PaTlO₃ (space group No. 221)
functional: r2SCAN
net magnetic moment μ: 0.00 μ_B/atom

Sr₆Si₂NH (space group No. 12)
functional: r2SCAN
net magnetic moment μ: 0.00 μ_B/atom

Ge₂Sb₂Te (space group No. 166)
functional: r²SCAN+rVV10
net magnetic moment μ: 0.00 μ_B/atom

OsV₁₄Sb (space group No. 221)
functional: r2SCAN
net magnetic moment μ: 0.00 μ_B/atom